hexagonal GdInO₃, temperature: 400 by r2SCAN => 4-phonon to total scattering rate ratio for heat-carrying modes (phonon BTE, r2SCAN, 400 K) 4.6 %, phonon mean free path at 50% cumulative lattice thermal conductivity at 400 K (BTE, r2SCAN) 97.6 nm